Calculated properties

Crystal	System	Method	Remark	Result
otherwise adsorbate-free AlN(10-10)	reaction B(C2H5)3(g) + NH2* → NH(B(C2H5)2)* + C2H6(g) (exchange with a surface group; the two bonds swap partners) at a surface Al atom, a neighbouring N is H-terminated, 1.23 nm² supercell	r2SCAN+rVV10	charges from the smooth valence density	effective Bader charge at the TS geometry of the N atom taking part in the reaction -1.81 e; effective Bader charge at the TS geometry of the H atom taking part in the reaction 0.28 e; effective Bader charge at the TS geometry of the B atom taking part in the reaction 2.01 e; effective Bader charge at the TS geometry of the C atom taking part in the reaction -0.40 e
otherwise adsorbate-free InN(10-10) surface	reaction Al(CH3)3(g) + NH2* → NH(Al(CH3)2)* + CH4(g) (exchange with a surface group; the two bonds swap partners) at a surface In atom, with an H-terminated N neighbour, 1.61 nm² supercell	r2SCAN+rVV10	the surface rearranged as it relaxed	Bader atomic charge Q(N) of the reacting atom in the transition-state structure -1.32 e; Bader atomic charge Q(H) of the reacting atom in the transition-state structure 0.32 e; Bader atomic charge Q(Al) of the reacting atom in the transition-state structure 2.42 e; Bader atomic charge Q(C) of the reacting atom in the transition-state structure -0.50 e